First-principles data

r2SCAN+rVV10 predicts that initially bare Cu(110), after adsorbing 5.6 S per nm² (0.72 nm² cell) (remark: from a provisional projection) has a mean ICOHP of the intact back bonds to Cu before the modification (surface Cu bonded to 2 S of the added atoms) of -0.93 eV and a mean ICOHP of the intact back bonds to Cu after the modification (surface Cu bonded to 2 S of the added atoms) of -0.71 eV.